| formula | symmetry | case | functional | remark | result | experiment |
|---|---|---|---|---|---|---|
| Mg4YPt2 | P42/mnm | (001) surface, 6.7 Å thick | DFT (PBEsol) | - | surface energy 1.18 J/m² | - |
| CuSiAsS | R3m | (11-20) surface, 7.5 Å thick | HSE06 hybrid DFT | - | ionization potential 5.79 eV | - |
| W5Mo4 | - | (100)-oriented slab, thickness ≈ 9 Å, Co substituted for the outermost W | HSE06 hybrid DFT | - | computed band gap 0.00 eV | - |
| GdCr2Si2 | I4/mmm | - | r2SCAN meta-GGA | - | density of states within about 0.2 eV of the Fermi level 0.489 states/eV per atom; spin polarisation near the Fermi level -10.80 %; largest spin moment on one atom 6.803 μB | - |
| Co2AlSi | P21 | - | N12 | - | density of states within about 0.4 eV of the Fermi level 0.667 states/eV per atom; spin polarisation near the Fermi level -19.54 %; largest spin moment on one atom 0.424 μB | - |
| TiMo4S8Se2 | - | tungsten at the molybdenum position (site 2 of 4) in a sheet, 1/8 substitution | r2SCAN meta-GGA | doubtful | ionization potential 5.85 eV | - |
| ZrWN | P4/nmm | fluorine at the nitrogen position, 1/8 substitution | HSE06 hybrid DFT | - | substitution energy 0.94 eV | - |
| BaPbHgO2Br2 | Cm | - | DFT (PBEsol) | - | volume 24.2 Å³ per atom | - |
| La5Si2Te | Fmmm | neutral tellurium-on-silicon antisite (site 1 of 2), 32 atoms per supercell | DFT (PBEsol) | - | density of states within about 0.4 eV of the Fermi level 1.174 states/eV per atom | - |
| In2GaAlP4 | Pc | - | DFT-LDA | - | computed widest gap near the Fermi level 0.928 eV; computed gap between filled and empty levels 0.928 eV | Al0.25Ga0.25In0.5P (alloy, F-43m): band gap 2.25 eV (disordered alloy, at direct-indirect crossover composition) |
| Nb4AlC2 | Cmcm | - | HSE06 hybrid DFT | - | density of states within about 0.4 eV of the Fermi level 0.331 states/eV per atom | - |
| YSc2N | R-3m | neutral scandium vacancy, 36-atom supercell, referenced to the pure elements | DFT-LDA | doubtful: it includes the strain energy of another functional's geometry | formation energy 3.26 eV | - |
| K3ZrNb2O9 | P-3m1 | neutral potassium vacancy (site 1 of 2), 30 atoms per supercell | r2SCAN+D3(BJ)+SOC | - | density of states within about 0.4 eV of the Fermi level 0.466 states/eV per atom | - |
| Pt3Pd | P63/mmc | (10-10) surface, 9.4 Å thick | r2SCAN+D3(BJ)-ATM | - | work function 5.44 eV | - |
| Ti3WGe4Si4 | P2 | hafnium at the titanium position (next to 6 Ge, 4 Si, 2 Ti and 2 W), 1/6 substitution | r2SCAN meta-GGA | - | substitution energy 0.17 eV | - |
| AlGeTe3 | P-31m | - | PET-OMAD-S (machine-learned potential) | doubtful: it includes the strain energy of another functional's geometry | formation energy -0.22 eV per atom | - |
| AuAlSeS | Cm | - | SG4 | - | elastic Debye temperature 230.1 K | - |
| NiPtAg4Cu10 | Pm | - | DFT (PBEsol) | - | volume 13.0 Å³ per atom | - |
| Zr2VAl3 | R-3m | neutral zirconium-on-vanadium antisite, 24-atom supercell, referenced to the pure elements | PET-OMat-S (machine-learned potential) | - | formation energy 0.41 eV | - |
| Hf3CoGa3 | C2/m | - | PET-OMat-S (machine-learned potential) | - | shear modulus (Hill average) 59.18 GPa; Young's modulus (Hill average) 153.7 GPa; Poisson's ratio (Hill average) 0.298; longitudinal speed of sound in a polycrystal 4.347 km/s; transverse speed of sound in a polycrystal 2.330 km/s; elastic Debye temperature 298.4 K | - |
| YAg2Si2 | I4/mmm | - | vdW-DF2 | - | density of states within about 0.4 eV of the Fermi level 0.244 states/eV per atom | - |
| Ir3PtGa4 | P4/mmm | (110) surface, 6.2 Å film | MACE-MPA-0 (machine-learned potential) | - | surface energy 1.28 J/m² | - |
| Ti3TeSe2 | C2/m | - | MACE-MPA-0 (machine-learned potential) | doubtful: it includes the strain energy of another functional's geometry | energy of mixing from TiTe and TiSe in the P4/nmm structure 11.59 meV/atom | - |
| Na2InBiI6 | R3 | silicon at the bismuth position, 1/4 substitution | r2SCAN meta-GGA | - | lattice constant a 7.986 Å; lattice constant c 22.13 Å; mean distance from the doped site to its 6 nearest neighbours 2.899 Å; change in volume per atom -3.114 % | - |